Calculated properties

hybrid DFT (HSE06) predicts that the N–Y complex (N_O–Y_La) in A-type La2O3 (charge 0, spin 1/2, on the O site with 6 La at a mean 2.73 Å, about Cs symmetry, nucleus: La with 6 O at 2.36 to 2.72 Å and 1 N at 2.71 Å, 2.71 Å from the atom with the most spin, mean of 2 alike) (remark: the isotropic part lacks core polarization) has a smallest-magnitude principal value of the ¹³⁹La hyperfine tensor of 8.85 MHz, a lanthanum-139 principal hyperfine constant A2 (second largest in magnitude) of 10.3 MHz and a principal ¹³⁹La hyperfine coupling of largest magnitude of 52.6 MHz.